Simulation summary

RuCaO3 in R-3c, no. 167; PBEsol+DMFT; largest long-lived d-shell local moment in the paramagnetic state 1.175 μB; largest instantaneous d-shell magnetic moment 1.847 μB; effective mass enhancement 2.482
Zr6InC in R-3; PBEsol; density of electronic states g(E) within roughly 0.2 eV on either side of the Fermi level 0.990 states/eV per atom; GH 41.90 GPa; Hill Young's modulus EH 111.2 GPa; elastic stiffness constant C11 161.3 GPa; elastic stiffness constant C12 77.09 GPa; elastic stiffness constant C13 75.01 GPa
CrWNb2C2 in P4mm, no. 99; optB88-vdW; density of electronic states g(E) within roughly 0.4 eV on either side of the Fermi level 0.524 states/eV per atom
alpha-PbO2-type SnO2, Au substituting for Sn (Au(Sn)), x_Au = 25%; PBEsol+SOC (remark: doubtful: the moment doesn't fit the electron count, so bands are partly filled on this k-mesh); net magnetic moment of the simulation cell (spin only) 0.662 μB; maximum site-projected spin moment 0.255 μB; magnitude of the largest atomic orbital magnetic moment 0.117 μB
HgLi4Hf in C2/m, no. 12; HISS; density of electronic states g(E) within roughly 0.4 eV on either side of the Fermi level 0.473 states/eV per atom
Pt3S2Se2Te2 in C2/m, no. 12, neutral Pt interstitial (Pt(i)), supercell of 27 atoms; r2SCAN+rVV10; density of electronic states g(E) within roughly 0.4 eV on either side of the Fermi level 0.262 states/eV per atom
CuYBC(1 0 0) surface in P4/nmm, no. 129, slab thickness = 8.9 Å; r2SCAN+rVV10; density of electronic states g(E) within roughly 0.2 eV on either side of the Fermi level 0.343 states/eV per atom
P in Amm2, no. 38, neutral lattice vacancy (Vac(P)) (site 4 of 4), supercell of 24 atoms; HSE12; calculated HOMO-LUMO energy gap ΔEHL 0.826 eV; net magnetic moment of the simulation cell (spin only) 1 μB; maximum site-projected spin moment 0.336 μB
Th2S2SeH2 in R-3m, no. 166, 2D sheet, 1 ML; rVV10; harmonic average of the effective mass of holes over crystal directions 0.976 m_e
NiCo5Mn4 in P4/mmm, no. 123; AM05 (remark: doubtful: it includes the strain energy of another functional's geometry); ΔEf 0.1 eV per atom
CaF2 in Fm-3m, Ru substituting for Ca, 1 in 8; HSE06 (remark: doubtful); calculated maximum gap around the Fermi energy 2.101 eV; vs measured: undoped CaF2 (Fm-3m): band gap 12.0 eV (approximate value)
ScRbS2(11-20) surface in R-3m, no. 166, slab thickness = 7.6 Å; r2SCAN; surface energy per unit area 0.5 J/m^2